orthorhombic BiIn2Se3 (Immm) by r2SCAN+rVV10, with independent particles => extinction coefficient k of the film at 193 nm 1.54, Re(ñ) of the film at 193 nm 1.10
trigonal Bi3TeS2 (P-3m1) by r2SCAN+D4, with independent particles => extinction coefficient k of the film at 193 nm 1.43, Re(ñ) of the film at 193 nm 0.78